Simulation summary

SCAN gives Rb<sub>2</sub>TaNbO<sub>6</sub> (I4mm) (remark: doubtful: it includes the strain energy of another functional's geometry) an energy of mixing from RbNbO3 and RbTaO3 in the P4mm structure of 0.595 meV/atom.